Computed values

- bare ruthenium(0001), reaction SiH3(NiPr2) → SiH3* + NiPr2* (SiH3(NiPr2) = (diisopropylamino)silane), supercell area 1.01 nm², p_gas = 10 Pa: transition-state theory on optB88-vdW//r²SCAN+rVV10 (remark: r2SCAN+rVV10 missed its lab check on sticking probabilities; a lower, reacted state exists; other bonds change too; with estimated vibrations) log10 of the site-normalized net reaction rate in s⁻¹ at 150 °C, with competing channels neglected 4.3, log10 of the site-normalized net reaction rate in s⁻¹ at 250 °C, with competing channels neglected 4.3, log10 of the site-normalized net reaction rate in s⁻¹ at 350 °C, with competing channels neglected 4.3, log10 of the site-normalized net reaction rate in s⁻¹ at 450 °C, with competing channels neglected 4.2
- Ru atom added to borophosphosilicate glass (3 B : 2 P : 14 Si), q = +2, midgap Fermi level, mean over the most stable site in each supercell: PBEsol on r²SCAN geometries (remark: not checked against measurements; the glass is a bond-switching model) solution energy referenced to bulk Ru 6.57 eV, E_sol vs. isolated Ru atom -1.20 eV
- the gas-phase dissociative ionization e⁻ + SiH3(NSi2H6) → SiH2(NSi2H6) + H⁺ + 2 e⁻: PBE0-D3(BJ)//ωB97X-D3(BJ) (remark: not checked against measurements) reaction threshold energy from thermochemistry at 0 K 17.31 eV
- gas-phase reaction ZrF3(OH) → ZrF3 + OH: ωB97M-V//PBE0-D3(BJ) (remark: not checked against measurements) bond dissociation enthalpy (BDE) at 298 K 538.8 kJ/mol, ΔG_rxn at 298 K and 1 bar 496 kJ/mol, ΔG_rxn at 500 K and 1 bar 468 kJ/mol, ΔG_rxn at 700 K and 1 bar 440 kJ/mol
- gaseous SnCl2(NCO), name: dichloro(isocyanato)tin: ωB97M-V//ωB97X-D3(BJ) (remark: not checked against measurements) adiabatic electron affinity 4.19 eV
- the aqueous cleavage of the Si-O bond of Si(OSiH3)2Cl-OSiH3 (a cluster model of SiO2) by H3PO4, 3 further explicit waters, etchant at 1 mol/L, associative path: ωB97M-V/C-PCM//B3LYP-D4 (remark: this method missed its lab check) Gibbs free energy barrier at 25 °C (largest rise from the reactants or any preceding minimum) 83.4 kJ/mol, per-bond log10 TST rate (rate in s⁻¹) for 1 M etchant at T = 25 °C -1.8
- rhombohedral antimony telluride in R-3m, #166, Mg_Sb: r²SCAN+rVV10 Bader charge of the Mg atom in charge state -1 1.61 e
- SiH2I_ad on the Si termination of tetragonal MoSi2(112) already bearing O adatoms at an areal density of 12.1 nm⁻², in-plane cell area 1.24 nm²: rev-vdW-DF2 (remark: the surface itself rearranges; the layer has a lower arrangement that the search missed; may include a further rebuilding of the surface) nearest-neighbor distance from adsorbate Si to surface Si 2.40 Å, minimum adsorbate–surface I–Si distance 2.84 Å, d(Si–H) in the adsorbate 1.49 Å, d(Si–I) in the adsorbate 2.55 Å
- Si(001)-2×1 with all other surface sites capped by H, band of the rock of SiH2 bonded to Cl and Ge (one mode per cell) at the reacting site after the step SiH2Cl2(g) → SiH2Cl* + Cl* (at the two atoms of one dimer (bare Si and bare Ge)), in-plane cell area of 2.4 nm²: r²SCAN+rVV10 (remark: the product may have lower forms) harmonic frequency 477 cm^-1, harmonic vibrational frequency upon H-to-D isotopic substitution 366 cm^-1
- gas-phase dissociative electron attachment e⁻ + GaMeF2 → GaMeF⁻ + F: CCSD(T)//ωB97X-D3(BJ) (remark: not checked against measurements) reaction threshold energy from thermochemistry at 0 K 3.91 eV
- electron-impact dissociative attachment of GaCl(NH3) gas forming Ga(NH3) and Cl⁻: ωB97M-V//ωB97X-D3(BJ) (remark: not checked against measurements) reaction threshold energy from thermochemistry at 0 K 1.23 eV
- InGaZnO4 with an amorphous structure, O atom (bonded to 2 Ga and 1 Zn; 3.28 Å from the defect) at an O vacancy holding one H (charge -1; as H on metal; the missing O was bonded to 1 Ga and 2 Zn; nearest metals Ga at 1.8 Å, Zn at 2.1 Å, In at 2.5 Å, Zn at 3.0 Å and Zn at 3.4 Å): DFT-r2SCAN (remark: not checked against measurements; a learned potential made the glass; metals trap two of the electrons, and in HSE06 such forms are almost never as stable as charge +1; includes a lasting rearrangement of the glass; without the cell's charged background, about 0.2 eV higher per unit of positive charge; with the core hole its sign may differ) ΔEB(O 1s, initial state) with respect to the pristine-film O average 0.42 eV, initial-state contribution to the O 1s binding energy shift, referenced to the same atom with no defect present 0.33 eV
- α-cristobalite SiO2(101) surface with a single-silanol density of 4.9 nm⁻², reaction O-H* + AlMe2(OiPr) → O-AlMe(OiPr)* + CH4 (first ligand exchange), A = 1.63 nm² per surface cell: transition-state theory on ωB97M-V//r²SCAN+rVV10 (remark: r2SCAN+rVV10 missed its lab check on barriers) log10 of the rate coefficient in s⁻¹ for crossing the barrier out of the adsorbed state at 100 °C 5.4, log10 of the rate coefficient in s⁻¹ for crossing the barrier out of the adsorbed state at 200 °C 7.2, log10 of the rate coefficient in s⁻¹ for crossing the barrier out of the adsorbed state at 300 °C 8.3, log10 of the rate coefficient in s⁻¹ for crossing the barrier out of the adsorbed state at 400 °C 9.1
- gallium antimonide in F-43m, #216, B substituting for Ga at the (110) antiphase boundary, charge state 0, relative to its bulk site: PBEsol on rescaled r²SCAN geometries (VASP) (remark: not checked against measurements) E_site at d = 1.0 Å from the fault center (neighbors: 1 Ga, 3 Sb) -0.194 eV, site energy at 3.3 Å from the fault center with 4 Sb neighbors 0.000 eV
- an isolated pair of neutral Si and Ta atoms, lowest electronic state found, relative to the separate atoms: scalar-relativistic Hartree-Fock (remark: not checked against measurements) interaction potential at an internuclear distance of 0.6 Å 795.5 eV, interaction potential at an internuclear distance of 0.7 Å 469.1 eV, interaction potential at an internuclear distance of 0.8 Å 295.0 eV
- Si substituting for In, with H added, near the a-HfO2/a-In3GaZn2O8 interface, at a depth of 3.3 Å in amorphous In3GaZn2O8 from interface 1: DFT-HSE06 (remark: one site in one model; not checked against measurements) Eb(H) referenced to H interstitial 6.3 Å inside a-In3GaZn2O8, bound > 0, EF = EV of a-In3GaZn2O8 -0.09 eV, EB, positive when bound, relative to interstitial H 6.3 Å deep in amorphous In3GaZn2O8, EF at the centre of the amorphous In3GaZn2O8 gap -0.09 eV, binding energy of H relative to interstitial H at 6.3 Å into the amorphous In3GaZn2O8, positive for bound, EF at the a-In3GaZn2O8 CBM -0.09 eV
- 4H-silicon carbide in P63mc, #186, F_C, 4H, q = +3, C site (4 × Si at 1.88–1.90 Å): DFT-r2SCAN (remark: such values missed their lab check; the frozen core may make Si's shifts 10 to 20% too large) initial-state Si 2p core-level binding energy shift relative to the pristine crystal for an atom 1.9 Å from the defect center 2.15 eV, initial-state Si 2p BE shift vs. the perfect crystal (avg. of 3 atoms, 2.3 Å from defect center) 2.08 eV
- amorphous In-Ga-Zn oxide (In:Ga:Zn = 5:1:6), In atom (neighbours O at 2.06, 2.09, 2.15, 2.17 and 2.19 Å; nearest metal Zn at 2.98 Å; 2.52 Å from the defect) at interstitial H (charge +1; as a hydroxyl; nearest metals In at 2.5 Å, In at 2.7 Å, In at 2.7 Å, Zn at 2.8 Å and Zn at 3.0 Å): HSE06 ΔSCF on r²SCAN geometries (remark: not checked against measurements; a learned potential made the glass; without the cell's charged background, about 0.2 eV higher per unit of positive charge) In 3d XPS binding energy shift vs. the mean over In atoms in the defect-free film 0.19 eV
- RhSi in P213, free-standing 1.08 nm thick (111) film, 16 atomic layers, unlike faces with the top one Rh-terminated and cut 0.81 Å above the next Si layer, 300 K, current along [1-21]: RPBE on rescaled r²SCAN geometries (remark: not checked against measurements) ballistic Landauer conductance per unit width at μ − EF = -0.2 eV 2.85 G₀/nm, ballistic Landauer conductance per unit width at μ − EF = -0.1 eV 3.14 G₀/nm, ballistic Landauer conductance per unit width at μ − EF = +0.1 eV 1.78 G₀/nm, ballistic Landauer conductance per unit width at μ − EF = +0.2 eV 1.14 G₀/nm
- Si2N2O in Cmc21, B on Si's site next to interstitial H, charge +1, spin 1/2, about C1 symmetry, nucleus: Si with 1 O at 1.61 Å and 3 N at 1.70 to 1.82 Å, 1.82 Å from the atom with the most spin: DD-PBE0 on HSE06 geometries (remark: the isotropic part lacks core polarization) isotropic part of the ²⁹Si hyperfine tensor 27.6 MHz, ²⁹Si anisotropic hyperfine parameter b (with A∥ = a + 2b) 0.39 MHz
- SnS-structured SnS in the monolayer limit, +4% uniaxial armchair strain, no in-plane Poisson relaxation, optimization started from the polar phase: DFT-PBEsol (remark: not checked against measurements) a_armchair 4.251 Å, zigzag lattice constant 4.045 Å, separation of the two outermost atomic planes 2.79 Å, cation off-centering along the armchair direction 0.298 Å, in-plane 2D polarization 255 pC/m, Z_eff per metal atom over its polar displacement 4.6 e
- I2 stacking fault on (0001) in a random wurtzite Al0.917Sc0.083N alloy, no segregation: DFT-r2SCAN (remark: this method missed its lab check) stacking fault energy (SFE) 271 mJ/m²
- β-Ga2O3 in C2/m, Li on Ga's site, on the Ga site with 6 O neighbours at a mean 2.00 Å, net spin 1 μB at charge -1 and 0 μB at charge -2, in a metastable form at charge -1: HISS ΔQ (-1/-2) 2.34 amu^½ Å, maximum atomic displacement between charge states -1 and -2 0.19 Å
- amorphous HfO2 with 6.7×10¹⁴ OH/cm², reaction C6H6N* + H* → aniline at a full inhibitor layer of aniline (bound by aniline + OH* → C6H6N* + H2O; 4.2 per nm²), A = 1.19 nm² per cell: r²SCAN+rVV10 (remark: this method missed its lab check on layers' densities and losses; one patch of a glass that a learned potential made) energy of reaction to the adsorbed products -0.38 eV
- a free-standing (10-10) film of 6 cation layers cut from wurtzite (P63mc) ZnO, 2×1 cell, bare: PBEsol on r²SCAN+rVV10 geometries (remark: not checked against measurements) specific surface energy (mean of both faces) 1.00 J m⁻², relative energy (bulk P63mc wurtzite taken as zero) 174.7 meV per cation, absolute value of the vacuum-level discontinuity across the film 0.01 eV
- amorphous Ta2O5 with 4.7×10¹⁴ OH/cm², reaction Ru(tmm)(CO)3 → Ru(tmm)(CO)2* + CO (Ru(tmm)(CO)3 = tricarbonyl(trimethylenemethane)ruthenium) at a full inhibitor layer of (dimethylamino)trimethylsilane (bound by SiMe3(NMe2) + H* → SiC3H9* + C2H7N; 3.9 per nm²), supercell area 1.27 nm², p_gas = 10 Pa: transition-state theory on optB88-vdW//r²SCAN+rVV10 (remark: not checked against measurements; from a constrained structure, not a true saddle; one patch of a glass that a learned potential made; the slab has a lower form; with estimated vibrations) Arrhenius activation energy Ea with the adsorbed state as initial state, T = 250 °C 6.15 eV, log10 k_fwd (k_fwd in s⁻¹, adsorbed reactant) at 250 °C -46.5, log10 of the reactive uptake coefficient at 250 °C -58.1
- near-interface oxygen vacancy in a-HfO2/a-InGaZn4O7, mixed Ga/Zn coordination (2 Ga, 1 Zn), 6.7 Å inside a-InGaZn4O7 from interface 1: DFT-HSE06 (remark: one site in one model; a metastable level; the glass itself may hold the carrier; this method missed its lab check; includes rebonding) unrelaxed trap level (+1 → 0, initial-state geometry) above the valence band top of amorphous InGaZn4O7 3.03 eV, E(q = 0, geometry of q = +1) − E(q = 0, relaxed geometry) 1.26 eV, unrelaxed trap level (0 → +1, initial-state geometry) above the valence band top of amorphous InGaZn4O7 0.55 eV, E(q = +1, geometry of q = 0) − E(q = +1, relaxed geometry) 1.23 eV, ΔQ (+1/0) 7.7 amu^½ Å
- gaseous Lu(OH)3⁺, doublet, cation of: trihydroxolutetium: ωB97X-D3(BJ) zero-point energy EZP 1.014 eV, min. harmonic vib. freq. 96 cm^-1, harmonic wavenumber of the highest-frequency mode 3964 cm^-1
- cubic rocksalt (B1) GaN with zinc and tantalum substituting 8.33% and 4.17% of the cations, respectively, zero stress, one Ga42Zn4Ta2N48 special quasirandom structure (SQS): DFT-r2SCAN (remark: the same calculation in r2SCAN+rVV10 missed its lab check) relative energy with respect to the wurtzite phase 843.5 meV per formula unit
- α-alumina, C_O, charge 0, spin 1, about C2 symmetry, nucleus: O with 4 Al at 1.85 to 2.06 Å, 2.6 Å from the atom with the most spin, mean of 2 alike: DFT-HSE06 isotropic ¹⁷O hyperfine constant A_iso -15.2 MHz, uniaxial hyperfine constant b of the oxygen-17 nucleus (A∥ = a + 2b) -4.75 MHz, ¹⁷O NQCC 2.39 MHz, EFG asymmetry parameter η 0.36, Voronoi spin population of the atom 0.056 electrons, s-projected spin magnetization within the atom's PAW sphere 0.004 electrons
- cubic yttrium oxide in Ia-3, #206, Zr_Y, lowest-energy configuration for each charge state: DFT-r2SCAN (remark: the supercell may bias an open shell's anisotropy; not checked against measurements) minimum principal component of the elastic dipole tensor for q = 0 (positive = expansive) -6.2 eV, intermediate eigenvalue of the elastic dipole tensor in charge state 0 (positive for lattice expansion) -3.5 eV, P1 in the 0 charge state (elastic dipole principal values ordered P1 ≥ P2 ≥ P3, positive for dilatation of the crystal) -3.5 eV
- gas-phase reaction MgPhCl → MgCl + Ph: a collision-limit estimate on ωB97M(2)//PBE0-D3(BJ) (remark: not checked against measurements) upper bound on log10(k∞/s⁻¹) at 200 °C -14.8, upper bound on log10(k∞/s⁻¹) at 300 °C -9.1, upper bound on log10(k∞/s⁻¹) at 400 °C -5.0